{"compound": "NaLiS", "space_group": "F-43m", "method": "PBEsol", "formation energy [eV/atom]": -1.14}
{"compound": "HgCd3Mg2S6", "space_group": "P3m1", "method": "PBEsol", "formation energy [eV/atom]": -0.83}
{"compound": "Zr2N", "space_group": "P-31m", "method": "r2SCAN+D3(BJ)", "density of states within about 0.2 eV of the Fermi level [states/eV per atom]": 0.796}
{"compound": "Au3Nb2Ta", "space_group": "P4/mmm", "system": "constrained to the TaNb2Rh3 lattice", "method": "PBEsol", "density of states within about 0.2 eV of the Fermi level [states/eV per atom]": 0.635, "Drude plasma energy (mean over directions) [eV]": 7.101, "Drude plasma energy (in the basal plane) [eV]": 7.875, "Drude plasma energy (along c) [eV]": 5.219, "resistivity times mean free path, ρλ (mean over directions) [10⁻¹⁶ Ω m²]": 7.192, "resistivity times mean free path, ρλ (in the basal plane) [10⁻¹⁶ Ω m²]": 5.628}